{"formula": "Cl–Si(O)(O)–S–Si–OH dimers at −2% strain", "xc": "DFT-PBE", "strain and crowding energy E_strain+crowding [eV per dimer]": 1.17, "ionization potential (IP) [eV]": 4.94}
{"formula": "WTaB6", "sg": "R3m", "case": "(11-23) surface", "xc": "DFT-r2SCAN", "E_surf [J/m^2]": 2.94}
{"formula": "Pt2Ga3", "sg": "P-3m1", "case": "(01-11) surface", "xc": "r2SCAN+rVV10", "work function φ [eV]": 4.53}
{"formula": "TlRh2Si", "sg": "Pmmn", "xc": "DFT-r2SCAN", "total magnetic moment per atom [μB per atom]": 0.00}
{"formula": "(111) face of diamond strained by −1.7% with two-thirds of its sites occupied by fluorine and one-third by hydrogen", "xc": "DFT-PBEsol", "grafting energy [eV per site]": 0.705}
{"formula": "IrCoNa2S4", "sg": "C2/m", "xc": "r2SCAN+rVV10", "formation energy from the elements [eV atom⁻¹]": -0.85}
{"formula": "BaP3", "sg": "C2/m", "xc": "DFT-HSE06", "calculated direct gap E_g^dir [eV]": 1.29}
{"formula": "PbCs2B6O12", "sg": "P-3", "xc": "DFT-HSE06", "calculated direct gap E_g^dir [eV]": 4.89}
{"formula": "AlScCO", "sg": "P3m1", "xc": "DFT-HSE06", "calculated direct gap E_g^dir [eV]": 3.59}
{"formula": "SnS doped to 10^18.35 cm⁻³ with sodium, grown at 250 °C in 10^−2 bar of hydrogen with the anion chemical potential a fraction 1 of the way from the anion-poor to the anion-rich limit, and subsequently annealed at 250 °C", "xc": "VASP (PBEsol with hybrid band edges)", "remark": "hydrogen from H2 or its compound with the anion, whichever gives it the lower chemical potential", "log₁₀ of the hole density in cm⁻³": 18.37, "dopant chemical potential relative to saturation [eV]": -0.253}
{"formula": "TcReZr2", "sg": "Fm-3m", "case": "(311) surface, a different cut", "xc": "r2SCAN+rVV10", "work function φ [eV]": 3.65}
{"formula": "SrO2H2", "sg": "Pnma", "xc": "DFT-HSE06", "calculated band-gap energy [eV]": 6.01}
{"formula": "LuAlO3", "sg": "R-3", "xc": "DFT-HSE06", "calculated direct gap E_g^dir [eV]": 6.69}
{"formula": "Si(001) surface with 1 B, 2 Cl and 2 H atoms added (configuration 449813)", "xc": "Our DFT code (PBEsol)", "E − E_initial [eV]": -0.15}
{"formula": "Ge2SiO6", "sg": "C2", "case": "compare: mixture", "xc": "PBEsol against the same mixture", "ΔE vs. competing-phase mixture (PBEsol) [meV/atom]": 67}
{"formula": "Be9Te6Se2Br2", "sg": "P-4m2", "case": "(001) surface", "xc": "band alignment in G0W0 (on r2SCAN's bands)", "E_vac − E_VBM at the G0W0 level [eV]": 6.54, "EA (G0W0, most stable surface) [eV]": 3.23}
{"formula": "CuEuSeF", "sg": "P4/nmm", "case": "U: 5, valence: 2", "xc": "r2SCAN+U, with Eu²⁺ and U = 5 eV", "r2SCAN+U band gap including 4f electrons [eV]": 1.58}
{"formula": "ZnBaO2", "sg": "P3121", "case": "(01-12) surface", "xc": "r2SCAN+rVV10", "E_surf [J/m^2]": 1.00}
{"formula": "layered perovskite NiRb2F4", "xc": "DFT-r2SCAN", "V/N [Å^3/atom]": 16.3}
{"formula": "HfAc2Te5", "sg": "Pnma", "xc": "DFT-r2SCAN", "total magnetic moment per atom [μB per atom]": 0.00}
{"formula": "3-fold coordinated V_O with neighboring Sn and Sr in HfO2 for Δμ(O) = −3 eV", "xc": "Our DFT code (r2SCAN, Freysoldt)", "optical ionisation energy of the first captured electron [eV]": 3.15, "E_bind [eV]": 2.80}
{"formula": "Ni2Mg", "sg": "Fd-3m", "case": "(111) surface, a different cut", "xc": "DFT-r2SCAN", "E_surf [J/m^2]": 1.86}
{"formula": "K4TeI2", "sg": "P-3m1", "case": "(0001) surface", "xc": "r2SCAN+rVV10", "E_surf [J/m^2]": 0.04}
{"formula": "WMoC2", "sg": "P-6m2", "case": "(10-10) surface", "xc": "learned potential, on a structure that it relaxed and DFT didn't", "adsorption energy of atomic nitrogen with the structure optimized and evaluated by a machine-learning potential [eV]": -1.28}